First-principles data

r2SCAN run on amorphous In-Ga-Zn-O (In:Ga:Zn = 2:1:2), 28 Zn atoms, sample 7, generated by quenching, no defect introduced (remark: such values missed their lab check; a learned potential made the glass) finished: mean absolute C_Q(⁶⁷Zn) (all sites) = 18.7 MHz, mean absolute value of C_Q (e²qQ/h) for ⁶⁷Zn in the 23 ZnO4 polyhedra = 19.6 MHz, mean absolute value of C_Q (e²qQ/h) for ⁶⁷Zn in the 5 ZnO5 polyhedra = 14.3 MHz